First-principles data

| compound | symmetry | system | method | result |
|---|---|---|---|---|
| In2BP3 | No. 119 | ε_biax = -1% in the (001) plane | r2SCAN meta-GGA | E_strained − E_unstrained 1.764 meV/atom; average in-plane stress (tensile positive) -1.354 GPa |
| Zn2OS | I-42d | -2.4% biaxial strain in the (100) plane | r2SCAN meta-GGA | E_strained − E_unstrained 5.732 meV/atom; average in-plane stress (tensile positive) -2.603 GPa |
| NaBrF2 | No. 194 | under uniaxial strain of -1.5% in the [0001] direction | r2SCAN meta-GGA | E_strained − E_unstrained 0.710 meV/atom; uniaxial stress σ (positive in tension) -0.821 GPa |
| InAl3P2Sb2 | No. 8 | +1.5% [010]/[001] shear strain | SevenNet-0 (machine-learned potential) | E_strained − E_unstrained 0.318 meV/atom; shear stress σs 0.254 GPa |